First-principles data

At the HSEsol level, Ba₆SbB₃S₁₂ in #14 shows a lattice parameter a of 12.807 angstrom, a unit-cell edge length b of 20.922 angstrom, a lattice parameter c of 8.343 angstrom and an angle β between lattice vectors a and c of 101.73 deg.
At the optB86b-vdW level, Rb2CuCl4 in Cmce shows a spin moment of copper of 0.43 μB.